Calculated properties

transition-state theory on optB88-vdW//r2SCAN+rVV10 gives MoO2Br2 adsorbed on a full inhibitor layer of butanethiol (bound by BuSH → C4H9S* + ½ H2; 5.9 per nm²) on bare Mo(110) (1.54 nm² cell, gas at 10 Pa) (remark: not checked against measurements; it binds more strongly between the inhibitors; rates may be too high at low temperature; the adsorbed precursor is ionized, so this holds only at about one per cell; with estimated vibrations) a log10 of the equilibrium fractional coverage by the intact molecule at 400 °C, ignoring reactions of -7.8.
transition-state theory on optB88-vdW//r2SCAN+rVV10 (no better than guessing on published processes) gives the initial uptake of SiH3Cl with no inhibitor on clean Si(100)-p(2×2) with buckled dimers vs. amorphous HfO2 with 6.7 OH/nm² (precursor at 10 Pa) (remark: r2SCAN+rVV10 missed its lab check on sticking probabilities; first steps on ideal surfaces, not a film's selectivity; one patch of a glass that a learned potential made; the limits are for a further step that takes 1 s or no time; this approach missed its lab check on selectivity; uptake on HfO2 may be too low) a lower-bound log10 uptake selectivity (rate on bare Si over rate on HfO2) at 400 °C of -0.6, a lower-bound log10 uptake selectivity (rate on bare Si over rate on HfO2) at 500 °C of -0.5, a lower-bound log10 uptake selectivity (rate on bare Si over rate on HfO2) at 600 °C of -1.1, an upper limit of log10 selectivity (ratio of uptake rates) for bare Si over HfO2 at 400 °C of 4.6, an upper limit of log10 selectivity (ratio of uptake rates) for bare Si over HfO2 at 500 °C of 4.2 and an upper limit of log10 selectivity (ratio of uptake rates) for bare Si over HfO2 at 600 °C of 3.0.
transition-state theory on ωB97M-V//r2SCAN+rVV10 predicts that tris(methylcyclopentadienyl)yttrium adsorbed on a-Si3N4 with 4.3 NH2/nm² and 4.3 NH/nm² (1.16 nm² cell, gas at 10 Pa) (remark: not checked against measurements; one patch of a glass that a learned potential made; the reference surface relaxed to a lower form; the slab has a lower form) has a log10 of the equilibrium fractional coverage by the intact molecule at 250 °C, ignoring reactions of -0.7.
transition-state theory on optB88-vdW//r2SCAN+rVV10 predicts that bis(acetylacetonato)dicarbonylruthenium adsorbed on a full inhibitor layer of aniline (bound by aniline → C6H6N* + ½ H2; 4.5 per nm²) on clean TiN(100) (1.78 nm² cell) (remark: not checked against measurements; with estimated vibrations) has a 150 °C rate constant for desorption as the intact molecule, as log10(k/s⁻¹) of 10.5, a 250 °C rate constant for desorption as the intact molecule, as log10(k/s⁻¹) of 12.1 and a 350 °C rate constant for desorption as the intact molecule, as log10(k/s⁻¹) of 13.1.
HSE06-D3(BJ)//r2SCAN+rVV10 gives Mo(CO)6 adsorbed on a full inhibitor layer of (dimethylamino)dimethyl(octyl)silane (bound by SiMe2(nOct)(NMe2) + H* → SiC10H23* + C2H7N; 2.8 per nm²) on a-SiO2 (4.1 OH/nm²) (1.45 nm² cell) (remark: not checked against measurements; one patch of a glass that a learned potential made; the slab has a lower form) a molecular ΔE_ads (negative for binding) of -0.79 eV.
r2SCAN+rVV10 gives the reaction O-H* + Mo(C6H6)2 → O-Mo(C6H6)(C6H6·H)* on a-MoO3 with 4.1 OH/nm² (Mo native oxide model) (1.46 nm² cell) (remark: a structure isn't fully relaxed; an unconfirmed saddle; one patch of a glass that a learned potential made) a TS imaginary frequency (lower bound) of 1036 cm⁻¹.
transition-state theory on rev-vdW-DF2//r2SCAN+rVV10 gives Mo(CO)6 adsorbed on amino-functionalized HfO2(001) (monoclinic phase, μ-NH2 coverage 3.8/nm², μ-OH coverage 3.8/nm²) (1.06 nm² cell, gas at 10 Pa) (remark: not checked against measurements; the slab has a lower form) a log10 of the equilibrium fractional coverage by the intact molecule at 250 °C, ignoring reactions of -9.7.
transition-state theory on r2SCAN+rVV10 gives H2 adsorbed on amorphous Al2O3 with 7.2 OH per nm², carrying the product of O-H* + Ru(EtCp)(NC4H4) → O-Ru(EtCp)* + pyrrole (1.11 nm² cell, gas at 10 Pa) (remark: not checked against measurements; one patch of a glass that a learned potential made; the precursor's own reaction is doubtful; the reference surface relaxed to a lower form; the slab has a lower form) a log10 of the equilibrium fractional coverage by the intact molecule at 250 °C, ignoring reactions of -8.3.